the reaction CCC(CH3)CO* → CCC(CH2)CO* + H* on Ru(10-15) by harmonic transition-state theory on optB88-vdW//rev-vdW-DF2 (remark: the same calculation in rev-vdW-DF2 missed its lab check on barriers) → log10 of the forward rate constant in s⁻¹ at 200 °C 4.1, log10 of the forward rate constant in s⁻¹ at 300 °C 5.6, log10 of the forward rate constant in s⁻¹ at 400 °C 6.7, log10(k_rev/s⁻¹) at 300 °C, per site at unit coverages 5.4
MnP-type PdSi (Pnma, orthorhombic), J ⟂ [010] within the (001) surface plane, single crystal, Fuchs-Sondheimer-type diffuse surfaces with p = 0 by r2SCAN + a Boltzmann size-effect model (remark: not checked against measurements; its bulk resistivity comes from a calculation that missed its lab check) → resistivity of a 5 nm wide square wire at 295 K 24.6 μΩ·cm, resistivity of a 10 nm wide square wire at 295 K 18.6 μΩ·cm, resistivity of a 20 nm wide square wire at 295 K 15.4 μΩ·cm